DFT results

(111) cubic dicalcium stannide surface in Fm3̄m, 8.6 Å slab by HSE06 => CBM depth below vacuum 1.94 eV
Sr7CaMg2Zn6 in Fmm2 by PBEsol => E_form -0.11 eV/atom
Ru4Ni3, (100) film, about 8 Å thick ({221} on the underlying cubic axes), with Fe for the outermost Ru by LDA => magnetization M 0.48 μB/atom
(0001) TaMo₆ surface in R3̄m, 19.1 Å slab by vdW-DF2 => theoretical electronic band gap 0.00 eV
La2PdGa10 in I4/mmm, (101) surface, 12.9 Å film by PET-OMat-S (machine-learned potential) => γ_surf 0.73 J/m^2
2H-carborundum by HSEsol => theoretical electronic band gap 3.07 eV; vs experiment: band gap 3.2 eV (2H)
(110) TiIr₂In surface in P4/mmm, 4.2 Å slab by mBEEF => DOS within ~0.2 eV of E_F 0.794 states/eV per atom
Mg₄ZnGa, (110) thin film, ca. 12 Å thick, outermost gallium exchanged for aluminum by r2SCAN => DOS within ~0.2 eV of E_F 0.406 states/eV per atom
(101̄0) C14 Laves phase GdOs₂ surface, 9.1 Å slab by r2SCAN (remark: doubtful) => electron work function 3.16 eV
(112̄0) Ta₄ZnGaC₂ surface in P6̄m2, 4.6 Å slab by r2SCAN => γ_surf 2.68 J/m^2
AgTlGeF6 in P312, O substituting for F, 16.7% O by rMGGAC => net μ_spin per cell 1 μB, maximum spin magnetic moment on a single atom 0.476 μB
HfMoCr4 in F-43m by HISS => DOS within ~0.4 eV of E_F 0.524 states/eV per atom